First-principles data

transition-state theory on rev-vdW-DF2//r²SCAN+rVV10 run on methylated amorphous SiO2 (a model of SiOCH), with 2.8 Si-CH3 and 1.4 OH per nm², reaction O-H* + SiMe2(nBu)(NMe2) → O-SiMe2(nBu)* + HNMe2 (SiMe2(nBu)(NMe2) = butyl(dimethylamino)dimethylsilane), 1.45 nm² cell, gas at 10 Pa (remark: this method missed its lab check on sticking probabilities; one patch of a glass that a learned potential made; the slab may have a lower form) finished: k_B T² d ln k/dT for the reaction from the adsorbed state at 250 °C = 0.64 eV, lg(k/s⁻¹) for the reaction starting from the adsorbed state, 250 °C = 5.2, lg(k_rev/s⁻¹), T = 250 °C = 0.1, log10 of the reaction probability at 250 °C = -5.1